[PET-MAD-S 1.6 (machine-learned potential)] Cd₃ZnS₂Te₂ (space group Cmm2): bulk elastic modulus = 49 GPa
[rVV10] BiSbSeTe₂, neutral tellurium vacancy (V_Te) (next to 2 Bi and 1 Sb) in a sheet, 20-atom supercell (remark: doubtful): conduction band minimum below the vacuum level = 4.3 eV
[DFT-PBE] YFe₂B₂ (space group I4/mmm), (100) surface plane, slab thickness = 7.2 Å: surface energy σ = 2.4 J m-2
[DFT-PBEsol] NbWAl₆ (space group P4/mmm): DOS within ~0.4 eV of EF = 0.434 states/eV per atom
[MACE-MPA-0 (machine-learned potential)] HfTiSi2 (space group P21/m), Nb substituting for Hf, 1 in 8: substitutional energy = 0.3 eV
[DFT-r2SCAN] zinc-blende CdSe (space group F4̄3m), (110) surface plane, slab thickness = 11.0 Å: mean distance to the closest neighbouring atom = 2.613 angstrom, extent of the slab's atomic coordinates along the surface normal = 9.019 angstrom, smallest interatomic separation = 2.583 angstrom
[HSE06@PBE] Zr₃Se₂S₄ (space group P1̄): calculated VBM–CBM gap = 1.6 eV
[PBE+D4] MgZnSe2 (space group P3m1), (11-20) surface, 6.1 Å film: calculated VBM–CBM gap = 2.5 eV